First-principles data

| crystal | space group | method | mean bond length at the Cs site for 6-fold coordination [Å] |
|---|---|---|---|
| ordered Cs₀.₅K₀.₅O | C2/c | r2SCAN meta-GGA | 2.940 |
| Cs₃In₂I₅ | C2/m | GGA-PBEsol | 3.764 |